Q: What does DFT-PBEsol give for barium aluminum tantalate (Ba2AlTaO6) (Fm-3m)?
A: The energy of formation is -3.16 eV/atom.

Task: estimate the DFT-PBEsol result for Cl6 Fe1 Mg2 (Fm-3m) (remark: doubtful).
Answer: energy of formation -0.94 eV/atom

Q: What does DFT (LDA) give for Bi1 H3 (Pm-3m)?
A: The energy of formation is 0.30 eV/atom.

Task: estimate the DFT-PBE result for AlB2-type niobium diboride.
Answer: energy of formation -0.74 eV/atom
When NbB2 (P6/mmm) is measured, the formation enthalpy is -251 kJ/mol (298 K).